Task: estimate the r2SCAN result for Fe4Ti3Si (Im-3m, No. 229).
Answer: formation energy -0.34 eV per atom